Computed values

Within transition-state theory on r²SCAN+rVV10, an isolated Mg atom on a single MoSe2 layer (remark: this method missed its lab check on barriers) is found to have a rate per path of hopping in the easiest direction (25 °C) of 1.1e+11 s⁻¹.
an isolated N adatom on Ir(110) was studied in transition-state theory on r²SCAN+rVV10 with PBEsol's prefactor (remark: this method missed its lab check on barriers; the program warned about an electronic state; the slab's magnetism may be an artefact), where its rate per path of hopping in the easiest direction (25 °C) equals 8.3e-06 s⁻¹, its rate per path of hopping in the easiest direction (100 °C) equals 0.040 s⁻¹, its rate per path of hopping in the easiest direction (250 °C) equals 630 s⁻¹ and its rate per path of hopping in the easiest direction (400 °C) equals 130000 s⁻¹.
a single Mo adatom on one pseudomorphic layer of Ru grown on W(110) was studied in transition-state theory on r²SCAN+rVV10 with PBEsol's prefactor (remark: not checked against measurements; a lower route may have been missed; the slab's magnetism may be an artefact; the clean slab's structure differs between functionals; the added element's arrangement is assumed), where its rate per path of hopping in the easiest direction (25 °C) equals 1.0 s⁻¹, its rate per path of hopping in the easiest direction (100 °C) equals 340 s⁻¹, its rate per path of hopping in the easiest direction (250 °C) equals 260000 s⁻¹ and its rate per path of hopping in the easiest direction (400 °C) equals 1e+07 s⁻¹.
a single Fe atom adsorbed on monolayer 1T-ZrS2 was studied in transition-state theory on PBEsol with r²SCAN+rVV10's prefactor (remark: the same calculation in r2SCAN+rVV10 missed its lab check on barriers), where its rate per path of hopping in the easiest direction (25 °C) equals 9.4e-13 s⁻¹, its rate per path of hopping in the easiest direction (100 °C) equals 9.1e-08 s⁻¹, its rate per path of hopping in the easiest direction (250 °C) equals 0.043 s⁻¹ and its rate per path of hopping in the easiest direction (400 °C) equals 61 s⁻¹.
Within transition-state theory on r²SCAN+rVV10, a single Ru adatom on one pseudomorphic layer of Cu grown on Pt(111) (remark: not checked against measurements; the search for paths was incomplete; the adatom is metastable, as it's lower once it enters or rearranges the surface; it's partly embedded in the top layer; functionals disagree on its spin; the added element's arrangement is assumed; only a scale, as the barrier is under 3 kT) is found to have a rate per path of hopping in the easiest direction (400 °C) of 1.9e+11 s⁻¹.
Within transition-state theory on RPBE with r²SCAN+rVV10's prefactor, an isolated Cl adatom on Rh(100) (remark: the same calculation in r2SCAN+rVV10 missed its lab check on barriers; only a scale, as the barrier is under 3 kT) is found to have a rate per path of hopping in the easiest direction (100 °C) of 1.1e+11 s⁻¹, a rate per path of hopping in the easiest direction (250 °C) of 2.5e+11 s⁻¹ and a rate per path of hopping in the easiest direction (400 °C) of 3.9e+11 s⁻¹.
an isolated B adatom on Cu(110) was studied in transition-state theory on r²SCAN+rVV10 (remark: this method missed its lab check on barriers; the adatom is metastable, as it's lower once it enters or rearranges the surface), where its rate per path of hopping in the easiest direction (25 °C) equals 1.6e+09 s⁻¹, its rate per path of hopping in the easiest direction (100 °C) equals 9.2e+09 s⁻¹, its rate per path of hopping in the easiest direction (250 °C) equals 6.6e+10 s⁻¹ and its rate per path of hopping in the easiest direction (400 °C) equals 2e+11 s⁻¹.
a single Ga adatom on Au(111) was studied in transition-state theory on RPBE with r²SCAN+rVV10's prefactor (remark: the same calculation in r2SCAN+rVV10 missed its lab check on barriers; only a scale, as the barrier is under 3 kT), where its rate per path of hopping in the easiest direction (25 °C) equals 2.2e+11 s⁻¹, its rate per path of hopping in the easiest direction (100 °C) equals 3.3e+11 s⁻¹, its rate per path of hopping in the easiest direction (250 °C) equals 5.3e+11 s⁻¹ and its rate per path of hopping in the easiest direction (400 °C) equals 7e+11 s⁻¹.
a single Co adatom on Ru(0001) with Ga in a quarter of its top layer was studied in transition-state theory on r²SCAN+rVV10 with PBEsol's prefactor (remark: not checked against measurements; the slab's magnetism may be an artefact; the added element's arrangement is assumed), where its rate per path of hopping in the easiest direction (25 °C) equals 1.2e+06 s⁻¹, its rate per path of hopping in the easiest direction (100 °C) equals 2.3e+07 s⁻¹, its rate per path of hopping in the easiest direction (250 °C) equals 6.9e+08 s⁻¹ and its rate per path of hopping in the easiest direction (400 °C) equals 4.5e+09 s⁻¹.
Within transition-state theory on PBEsol with r²SCAN+rVV10's prefactor, a single Mn adatom on Al(111) under 1.5% of biaxial tension (remark: not checked against measurements; only a scale, as the barrier is under 3 kT) is found to have a rate per path of hopping in the easiest direction (25 °C) of 3.4e+11 s⁻¹, a rate per path of hopping in the easiest direction (100 °C) of 5e+11 s⁻¹, a rate per path of hopping in the easiest direction (250 °C) of 7.7e+11 s⁻¹ and a rate per path of hopping in the easiest direction (400 °C) of 9.9e+11 s⁻¹.
Within transition-state theory on HSE06//r²SCAN+rVV10 with r²SCAN+rVV10's prefactor, a single Sn adatom on Cl-terminated Si(111) (one Cl per surface Si atom) (remark: the same calculation in r2SCAN+rVV10 missed its lab check on barriers; the adatom is metastable, as it's lower once it enters or rearranges the surface; the program warned about an electronic state; may depend on the cell and k-mesh) is found to have a rate per path of hopping in the easiest direction (25 °C) of 7700 s⁻¹, a rate per path of hopping in the easiest direction (100 °C) of 410000 s⁻¹, a rate per path of hopping in the easiest direction (250 °C) of 3.9e+07 s⁻¹ and a rate per path of hopping in the easiest direction (400 °C) of 4.8e+08 s⁻¹.
Within transition-state theory on r²SCAN+rVV10, one Mn atom adsorbed on the Mo(110) slab with an applied equibiaxial tensile strain of 1.5% (remark: not checked against measurements) is found to have a rate per path of hopping in the easiest direction (25 °C) of 5.7e+07 s⁻¹, a rate per path of hopping in the easiest direction (100 °C) of 4.7e+08 s⁻¹, a rate per path of hopping in the easiest direction (250 °C) of 5.3e+09 s⁻¹ and a rate per path of hopping in the easiest direction (400 °C) of 2e+10 s⁻¹.
Fe/Fe(110), single adatom was studied in transition-state theory on r²SCAN+rVV10 with RPBE's prefactor (remark: this method missed its lab check on barriers), where its rate per path of hopping in the easiest direction (25 °C) equals 1.6e+07 s⁻¹, its rate per path of hopping in the easiest direction (100 °C) equals 1.6e+08 s⁻¹, its rate per path of hopping in the easiest direction (250 °C) equals 2.4e+09 s⁻¹ and its rate per path of hopping in the easiest direction (400 °C) equals 1e+10 s⁻¹.